- Tl<sub>4</sub>Sr<sub>8</sub>AlNb<sub>10</sub>ReO<sub>40</sub> in P4/m, no. 83: r²SCAN minimum directional electron effective mass 0.94 m_0, splitting between the lowest and next conduction bands at the conduction band minimum 0.72 eV, minimum energy separation to the next conduction band for states near the CBM 0.61 eV, absolute CBM offset between spin channels 0.00 eV, smallest principal effective mass of holes 5.18 m_0, splitting between the top two valence bands at the VBM 0.00 eV
- Ni<sub>3</sub>PtN(100) surface in Pm-3m, no. 221: r²SCAN (remark: on the NiPt side of (100), next to Ni and Pt) r2SCAN dissociative adsorption energy of H<sub>2</sub>O (adjacent fragments) -0.80 eV
- TiMnCo<sub>2</sub>Sb<sub>2</sub> in I-42d, no. 122: r²SCAN average volume per atom 17 Å^3/atom
- Mg<sub>2</sub>ZnTe<sub>3</sub> in Imm2, no. 44: r2SCAN+rVV10 net magnetic moment μ 0.0 μB per atom
- YZrGe<sub>2</sub> in Cmcm, no. 63: r2SCAN+rVV10 mass per unit volume 6.57 g/cm^3, energy above the convex hull of competing phases 73 meV/atom, energy of cohesion 5.50 eV per atom, Fermi-level density of states 0.48 per eV per atom
- NaBaSr<sub>4</sub>GeSe<sub>5</sub> in Amm2, no. 38: r²SCAN average volume per atom 31 Å^3/atom
- LiBC<sub>8</sub> in C2/m, no. 12: r²SCAN shear modulus 95 GPa, Young's modulus (Y) 230 GPa
- K<sub>3</sub>AgTe in R3c, no. 161: r2SCAN+rVV10 average volume per atom 49 Å^3/atom
- Ba<sub>2</sub>AgAsSe(10-14) surface in P6<sub>3</sub>/mmc, no. 194: r2SCAN+rVV10 surface formation energy 0.7 J/m²
- K<sub>24</sub>Bi<sub>7</sub>AuCl<sub>48</sub> in P-1, no. 2: HSEsol net magnetic moment μ 0.0 μB per atom
- Ga<sub>4</sub>Al<sub>2</sub>O<sub>9</sub> in C2/m, no. 12, carriers: electrons: HSE06 with spin-orbit coupling where it matters, over all directions average electron effective mass 0.32 m_0
- CsAg<sub>5</sub>Te<sub>3</sub> in P4<sub>2</sub>/mnm, no. 136: HSE theoretical electronic band gap 0.7 eV
- In<sub>2</sub>Al<sub>2</sub>C in R-3m, no. 166: r²SCAN average volume per atom 17 Å^3/atom
- Li<sub>2</sub>CaMgGa<sub>2</sub>N<sub>4</sub> in Pc, no. 7: HSEsol net magnetic moment μ 0.0 μB per atom
- 2H-GaS: r²SCAN net magnetic moment μ 0.0 μB per atom
- Hf<sub>4</sub>ZnTl<sub>2</sub>C<sub>2</sub> in R3m, no. 160: r²SCAN net magnetic moment μ 0.0 μB per atom
- Hf<sub>5</sub>Te<sub>4</sub> in I4/m, no. 87: GGA-PBEsol mass per unit volume 11.10 g/cm^3, energy above the convex hull of competing phases -28 meV/atom, Fermi-level density of states 0.58 per eV per atom
- TlAlO<sub>2</sub> in Pna2<sub>1</sub>, no. 33: the study of doping limits (r2SCAN, against HSE06's band edges) Fermi-level limit for hole doping, measured upward from the top of the valence band 0.51 eV, depth of the n-type pinning level below the bottom of the conduction band 1.30 eV
- Rb<sub>2</sub>PtSe<sub>2</sub>(110) surface in Immm, no. 71: r2SCAN+rVV10 surface formation energy 0.4 J/m²
- Cs2HfCl6 in Fm-3m, (111) surface: r2SCAN+rVV10 VBM depth below vacuum (semi-local functional) 7.08 eV, electron affinity χ from a semilocal functional 2.47 eV
- V<sub>3</sub>O<sub>4</sub> in P1, no. 1: r2SCAN+U maximum local magnetic moment 2.13 Bohr magnetons, μ_0M_s 0.00 T, energy advantage of parallel spin alignment over the best alternative arrangement -150 meV per magnetic atom
- Li<sub>6</sub>Zn<sub>9</sub>N<sub>8</sub> in Imm2, no. 44: r²SCAN net magnetic moment μ 0.0 μB per atom
- Sr3Ge2O7 in I4/mmm: r²SCAN net magnetic moment μ 0.0 μB per atom
- Cs3Sc8Zr4O8N8 in P3: r2SCAN+rVV10 average volume per atom 14 Å^3/atom